Computed values

| compound | case | theory | remark | E_f [eV per atom] |
|---|---|---|---|---|
| sudovikovite (platinum diselenide) | sheet, layer count 1 | r²SCAN | doubtful: it includes the strain energy of another functional's geometry | -0.4 |